DFT results

C1 Mo2 N2 Nb1 (P3m1), P<sub>C</sub>, 1 in every 4 substituted by rVV10 -> density of states within about 0.4 eV of the Fermi level 0.356 states/eV per atom
HfTiSi4 (Amm2), Ga substituting for Si (site 3 of 4), 5% Ga by DFT-PBEsol -> lattice constant a 3.601 Å, lattice constant b 3.590 Å, lattice constant c 13.90 Å, mean distance from the doped site to its 8 nearest neighbours 2.657 Å, change in volume per atom 0.416 %
Sb2 Te3, P<sub>Te</sub> (3-fold site) in a sheet, 16.7% P-doped by DFT-PBE -> theoretical widest gap near the Fermi level 0.755 eV, theoretical gap between filled and empty levels 0.000 eV
ordered Mg<sub>0.125</sub>Cd<sub>0.875</sub>S<sub>0.5</sub>Te<sub>0.25</sub>Se<sub>0.25</sub> (Pm) by DFT-PBEsol -> hole mass (harmonic mean over directions) 0.219 m_e, energy of mixing from Cd4S2TeSe and Mg4S2TeSe in the Pm structure -1.876 meV/atom
Pd1 Sn1 (Pnma), (100) surface, d<sub>slab</sub> = 12.3 Å by SCAN (remark: doubtful: it includes the strain energy of another functional's geometry) -> surface energy 1.3 J/m2
ferroelectric LiTaO3 (R3c), neutral Ta-on-Li antisite, 40-atom cell, from the pure elements by optB88-vdW (remark: doubtful: it includes the strain energy of another functional's geometry) -> defect formation energy 4.1 eV
CuAu-ordered In<sub>0.5</sub>Ga<sub>0.5</sub>Sb by PBEsol+D3(BJ) -> highest zone-centre vibration of the computed cell 214.8 cm⁻¹, energy of mixing from InSb and GaSb in the F-43m structure 14.36 meV/atom
ordered In<sub>0.2</sub>Al<sub>0.8</sub>Sb (Cm) by vdW-DF -> theoretical widest gap near the Fermi level 0.955 eV, theoretical gap between filled and empty levels 0.955 eV
C1 Ge1 Si2 (R3m), (11-20) surface, d<sub>slab</sub> = 5.2 Å by DFT (r2SCAN) -> density of states at the Fermi level 0.348 states/eV per atom
ordered ZnS<sub>0.5</sub>Se<sub>0.5</sub> (P-4m2), -0.8% biaxial strain in the (001) plane by DFT-PBEsol -> lattice constant a 3.857 Å, lattice constant c 5.551 Å
ordered GeS<sub>0.5</sub>Te<sub>0.5</sub> (Cm), (010) surface, d<sub>slab</sub> = 8.1 Å by DFT-PBEsol -> electron affinity 4.0 eV
S1 Si1 Th1 (I4/mmm), O<sub>S</sub>, 1 in every 10 substituted by DFT (r2SCAN) (remark: doubtful) -> substitution energy -0.9 eV